ordered AlSb0.5As0.5 [P-4m2], In substituting for Al (In_Al), ordered structure, atoms exchanged with the bulk elements | r2SCAN+rVV10 with HSE06 band edges (remark: not checked against measurements) | defect formation energy with EF halfway between the VBM and CBM: 0.33 eV | favored charge state for the Fermi level at the gap center: 0.00 e
monoclinic HfO2 [P21/c], In on Hf's site next to Lu on Hf's site, charge -1, spin 1/2, about C1 symmetry, nucleus: In with 7 O at 2.11 to 2.38 Å, part of the defect, 2.28 Å from the atom with the most spin | DD-PBE0 on HSE06 geometries (remark: this charge is never the stable one; the isotropic part lacks core polarization) | A_iso(¹¹⁵In): -54.9 MHz | axial hyperfine parameter b for indium-115 (with A∥ = a + 2b): -1.10 MHz
the gas-phase ligand exchange Ru(acac)2(CO)2 + SiH(CH3)3 → RuH(acac)(CO)2 + Si(CH3)3(OC(CH3)(CHC(CH3)(O))), acac: acetylacetonate | ωB97M-V//ωB97X-D3(BJ) (remark: not checked against measurements; part of the path wasn't followed, so the barrier may be higher) | singlet TS enthalpy relative to isolated reactants (T = 298 K): 71.1 kJ mol⁻¹
Co_3 cluster on TiN(111) with a full O termination in N lattice positions, H on every third O, before reaction with the surface | RPBE (remark: the same calculation in r2SCAN+rVV10 missed its lab check; rests on an intact structure that is metastable against reacting with the surface; an idealized termination) | E_upright/heaped − E_flat: -0.59 eV
InF3 surface with (01-12) orientation, ligand transfer F* + B(CH3)3 → CH3* + BF(CH3)2, which hands CH3 to a top In atom (originally bonded to 6 F), A = 1.17 nm² per surface cell | transition-state theory on HSE06-D3(BJ)//r2SCAN+rVV10 (remark: r2SCAN+rVV10 missed its lab check on barriers; the products lie above the transition state) | log10 of the rate coefficient in s⁻¹ for crossing the activation barrier from the adsorbed state, 150 °C: 11.8 | log10 of the rate coefficient in s⁻¹ for crossing the activation barrier from the adsorbed state, 250 °C: 12.1
iridium(111) carrying a quarter monolayer of oxygen in fcc hollows, (2×2), band of the skeletal bend at CH bonded to two C and Ir (the 4th highest in wavenumber of 4 such; 2 modes per cell) at the reacting site after the step RuCp2 → Ru(C5H5)* + C5H5*, A_cell = 1.0 nm² | rev-vdW-DF2 (remark: such values missed their lab check in r2SCAN+rVV10; the product may have lower forms) | intensity-weighted band center in the harmonic approximation: 398 cm⁻¹
zinc-blende Si0.5Ge0.5, Ag substituting for Si (Ag_Si), an ordered alloy, charge -1, spin 1, about C3v symmetry, nucleus: Ge with 3 Si at 2.36 to 2.39 Å and 1 Ag at 2.50 Å, 2.5 Å from the atom with the most spin, mean of 3 alike | DD-PBE0 on HSE06 geometries (remark: the ground state is unsure; the isotropic part lacks core polarization) | ⁷³Ge Fermi contact hyperfine interaction: -27.5 MHz | ⁷³Ge axial hyperfine parameter b (defined by A∥ = a + 2b): -6.22 MHz
hydroxylated monoclinic ZrO2(-111), with 4.5 bridging OH per nm², N atom (bonded to 2 C and Zr; one of 2 alike) of intact adsorbed Zr(NMe2)4, coverage 0.75 per nm² | r2SCAN ΔSCF on r2SCAN+rVV10 geometries (remark: not checked against measurements; a bond of the surface opens) | ΔBE(N 1s) relative to N bound to 2 C and Zr in Zr(NMe2)4(g): -0.58 eV | initial-state N 1s binding-energy shift vs. N bound to 2 C and Zr in Zr(NMe2)4(g): 0.33 eV | ΔEFS, final-state part of the N 1s CLS referenced to N bound to 2 C and Zr in gaseous Zr(N(CH3)2)4: -0.91 eV
one CH4 molecule on free-standing monolayer h-BN with a triangular 16-atom hole (ten B and six N) whose 12 rim atoms are replaced by O, in its physisorption well on the upper side, the relaxed defect's two sides differing and one being called the upper | HSE06-D3(BJ) on r2SCAN+rVV10 geometries | calculated band gap at Γ for a periodic sheet of 112 atoms: 6.04 eV
the gas-phase abstraction Al(CH3CH(CH3)O)(CH3)2 + CF3 → Al(CH3C(CH3)O)(CH3)2 + CHF3 | ωB97M-V//ωB97X-D3(BJ) (remark: this method missed its lab check on activation energies) | activation enthalpy at 298 K relative to the separated reactants on the doublet surface: 0.6 kJ mol⁻¹
bare cubic TaN(100), distorted, surface N atom (bonded to 5 Ta, and to Ru of the adsorbate; 0.8 Å below the adsorbate-free surface's top heavy atom) beside intact adsorbed RuO4, coverage 0.65 per nm² | RPBE ΔSCF on r2SCAN+rVV10 geometries (remark: its lab check passed, but had no case like this; the thin slab distorts; the surface is metastable, as it has a lower form; partly dissociated, with a bond stretched by over 18%; may be in another magnetic state; the slab is probably too thin, so it may be 0.4 eV off; a bond of the surface opens) | N 1s BE (vs. EF, one-point calibration to experiment): 397.53 eV | N 1s core-level shift with respect to the substrate line: -0.92 eV
ZnEt2 adsorbed on GaAs(100)-(2×2), ending in As-S pairs, coverage 0.78 per nm², reacted: split into ZnC2H5 (on As and S) and C2H5 (on As), 1 Zn-C bond opened | r2SCAN+rVV10 (remark: not checked against measurements; other products may be lower) | energy of reactive adsorption from the gas phase, negative for exothermic adsorption: -2.39 eV